Formula; Case; Theory; Formation energy E_f [eV]
tetragonal lanthanum carbide; neutral H at an interstitial site, 24-atom cell, La-rich growth conditions; DFT (PBE); 0.38